Q: What does r²SCAN give for W2CuAl5 (space group #123) (-0.8% uniaxial deformation along [100])?
A: The DOS near E_F (about ±0.2 eV) is 0.093 states/eV per atom, the total energy per atom referenced to zero strain is 0.498 meV atom⁻¹ and the axial stress under uniaxial loading (tensile positive) is -1.459 GPa.

Task: estimate the PW91 result for Ru3Rh (space group #221).
Answer: DOS near E_F (about ±0.2 eV) 0.952 states/eV per atom and average v_F 6.304 10⁵ m/s

Q: What does DFT-LDA give for FePTe3 (space group #148)?
A: The DOS near E_F (about ±0.2 eV) is 0.671 states/eV per atom.

Task: estimate the revTPSS result for BaSrFeBiO6 (space group F-43m) (remark: not the ground state; doubtful).
Answer: DOS near E_F (about ±0.2 eV) 0.103 states/eV per atom and DOS spin polarization near E_F -73.97 %

Q: What does GGA-PBEsol give for FeCo2 (space group #139)?
A: The DOS near E_F (about ±0.2 eV) is 0.809 states/eV per atom, the average v_F is 3.674 10⁵ m/s, the DOS spin polarization near E_F is -43.52 % and the highest spin moment of any atom is 2.459 μB.

Task: estimate the optB88-vdW result for TaSSe (space group #187) (pressurized to 1 GPa).
Answer: DOS near E_F (about ±0.2 eV) 0.810 states/eV per atom

Task: estimate the GGA-PBE result for TaNbW2 (space group #10) (-2% isotropic strain within the (001) plane).
Answer: DOS near E_F (about ±0.2 eV) 0.639 states/eV per atom

Task: estimate the GGA-PBEsol result for Ga4Te (space group #114).
Answer: DOS near E_F (about ±0.2 eV) 0.439 states/eV per atom

Task: estimate the vdW-DF-C09 result for tantalum diselenide (TaSe2) (space group #194).
Answer: DOS near E_F (about ±0.2 eV) 0.838 states/eV per atom

Task: estimate the GGA-PBEsol result for Ru3Ni (space group #71).
Answer: DOS near E_F (about ±0.2 eV) 1.119 states/eV per atom and average v_F 3.434 10⁵ m/s

Task: estimate the r²SCAN+rVV10 result for NiHg4 (space group Im-3m) (at 6 GPa) (remark: doubtful).
Answer: DOS near E_F (about ±0.2 eV) 0.253 states/eV per atom

Task: estimate the GGA-PBE result for TiWCoAl3 (space group #38).
Answer: DOS near E_F (about ±0.2 eV) 0.641 states/eV per atom, DOS spin polarization near E_F -24.11 % and highest spin moment of any atom 0.453 μB

Q: What does r²SCAN give for ScY6Li (space group P-6m2)?
A: The DOS near E_F (about ±0.2 eV) is 1.756 states/eV per atom.

Q: What does GGA-PBE give for Ca2TiMoO6 (space group Fm-3m)?
A: The DOS near E_F (about ±0.2 eV) is 0.332 states/eV per atom.

Q: What does r²SCAN give for γ''-iron mononitride (-2.4% isotropic strain within the (001) plane)?
A: The DOS near E_F (about ±0.2 eV) is 0.571 states/eV per atom, the average v_F is 3.892 10⁵ m/s, the total energy per atom referenced to zero strain is 9.721 meV atom⁻¹ and the ⟨σ_∥⟩ (tension positive) is -6.528 GPa.

Task: estimate the DFT-LDA result for nickel(II) sulfide (NiS) (space group #129) (pressurized to 2 GPa).
Answer: DOS near E_F (about ±0.2 eV) 1.051 states/eV per atom and average v_F 3.403 10⁵ m/s

Q: What does r²SCAN give for ReSSe (space group #186)?
A: The DOS near E_F (about ±0.2 eV) is 0.703 states/eV per atom.

Q: What does GGA-PBEsol give for Mn2SbPb (space group #187)?
A: The DOS near E_F (about ±0.2 eV) is 0.562 states/eV per atom, the average v_F is 4.723 10⁵ m/s, the DOS spin polarization near E_F is -8.22 % and the highest spin moment of any atom is 3.191 μB.

Task: estimate the GGA-PBEsol result for Zr4WC5 (space group #166) (+1% isotropic strain within the (0001) plane).
Answer: DOS near E_F (about ±0.2 eV) 0.245 states/eV per atom, total energy per atom referenced to zero strain 3.824 meV atom⁻¹ and ⟨σ_∥⟩ (tension positive) 5.088 GPa

Q: What does GGA-PBE give for TiIn (space group #221) (remark: doubtful)?
A: The DOS near E_F (about ±0.2 eV) is 1.331 states/eV per atom and the highest spin moment of any atom is 0.316 μB.

Task: estimate the r²SCAN result for eta-AuSn4 (space group Ccce) (-3.6% biaxial strain in the (100) plane).
Answer: DOS near E_F (about ±0.2 eV) 0.384 states/eV per atom, total energy per atom referenced to zero strain 25.59 meV atom⁻¹ and ⟨σ_∥⟩ (tension positive) -4.822 GPa

Q: What does LAK give for Bi2RuFeO6 (space group #12) (pressurized to 4.5 GPa)?
A: The DOS near E_F (about ±0.2 eV) is 0.258 states/eV per atom, the DOS spin polarization near E_F is -97.44 % and the highest spin moment of any atom is 4.077 μB.

Q: What does DFT-LDA give for diplatinum silicide (Pt2Si) (space group #194) (pressurized to 20 GPa)?
A: The DOS near E_F (about ±0.2 eV) is 0.432 states/eV per atom.

Task: estimate the r²SCAN result for Co4NiIrCu2 (space group #10).
Answer: DOS near E_F (about ±0.2 eV) 0.928 states/eV per atom, DOS spin polarization near E_F -64.57 % and highest spin moment of any atom 1.993 μB

Task: estimate the DFT-LDA result for Ti2SeS (space group #44) (+1.5% biaxial strain in (100), no Poisson relaxation) (remark: doubtful).
Answer: DOS near E_F (about ±0.2 eV) 0.196 states/eV per atom

Task: estimate the GGA-PBEsol result for MnCu3 (space group #65) (+1.5% uniaxial deformation along [010]) (remark: not the ground state).
Answer: DOS near E_F (about ±0.2 eV) 0.470 states/eV per atom, average v_F 4.346 10⁵ m/s, DOS spin polarization near E_F -28.68 %, highest spin moment of any atom 3.182 μB, total energy per atom referenced to zero strain 0.677 meV atom⁻¹ and axial stress under uniaxial loading (tensile positive) 1.218 GPa

Task: estimate the DFT-LDA result for platinum ditelluride (PtTe2) (space group #164) (-2% isotropic strain within the (10-10) plane).
Answer: DOS near E_F (about ±0.2 eV) 0.433 states/eV per atom

Q: What does PBE+D3(BJ) give for NbPtS2Se2 (space group #156)?
A: The DOS near E_F (about ±0.2 eV) is 0.510 states/eV per atom.

Q: What does r²SCAN+rVV10 give for WMoP2Br2 (space group P-6m2) (at 0.5 GPa)?
A: The DOS near E_F (about ±0.2 eV) is 0.987 states/eV per atom.

Task: estimate the AM05 result for Hf5AlSiC3 (space group R3m).
Answer: DOS near E_F (about ±0.2 eV) 0.308 states/eV per atom

Q: What does WC give for antiperovskite Sc3InC (space group Pm-3m) (remark: doubtful)?
A: The DOS near E_F (about ±0.2 eV) is 0.158 states/eV per atom.

Task: estimate the r²SCAN result for Zn2RuPt (space group #123) (pressurized to 2 GPa).
Answer: DOS near E_F (about ±0.2 eV) 0.802 states/eV per atom